CuCd2InS4 [I-42m], (100) surface, 11.3 Å film by PBEsol+D3 (remark: doubtful: it includes the strain energy of another functional's geometry) => surface energy σ 1.23 J/m^2
LaNiAgSi2 [#129], (1 0 0) facet, 6.3 Å film by HSE06 (remark: doubtful: it includes the strain energy of another functional's geometry) => surface energy σ 1.49 J/m^2
Ba2SeH2 [P-3m1], (10-11) surface, 6.9 Å film by BLYP => surface energy σ 0.64 J/m^2
Y3CuAl3Si2 [#189], (10-10) facet, 17.8 Å film by MS-B86bl (remark: doubtful: it includes the strain energy of another functional's geometry) => surface energy σ 1.16 J/m^2
GeSiO4 [Cmmm], (010) surface, 9.2 Å film by rigid-ion Morse (force field) => surface energy σ 1.95 J/m^2
ScPb2BiO6 [P21/c], (010) surface, 5.8 Å film by r2SCAN => surface energy σ 0.72 J/m^2
Nb8Ir [I4/mmm], (100) surface, 19.4 Å film by r2SCAN => surface energy σ 2.89 J/m^2
Ta2RuNiSi2 [#160], (11-20) facet, 6.1 Å film by r2SCAN => surface energy σ 2.60 J/m^2